First-principles data

According to r2SCAN+rVV10, a (0001) slab of barium calcium silver arsenide (BaCaAg₂As₂) (P-3m1) (outermost layer half a layer of Ba, subsurface As, from the bulk band edges) (remark: The ionisation energy lies outside the usual range, so it may be wrong) has an ionization energy of 1.42 eV.